Task: estimate the rev-vdW-DF2 result for AuGaSe₂ [I4̄2d, No. 122].
Answer: E_f -0.28 eV atom⁻¹

Q: What does GGA-PBEsol give for Zr₄TaC₄ [I4/m, No. 87]?
A: The volumetric mass density is 8.02 g/cm³, the energy relative to competing phases is 66 meV/atom and the density of states at the Fermi energy is 0.54 per eV per atom.

Q: What does r2SCAN+rVV10 give for GaAl₂N₃ [Cmc2₁, No. 36]?
A: The E_f is -1.35 eV atom⁻¹.

Q: What does HSE06+D3 give for NaLi₃(NH₂)₄ [I4̄, No. 82]?
A: The calculated band-gap energy is 4.37 eV.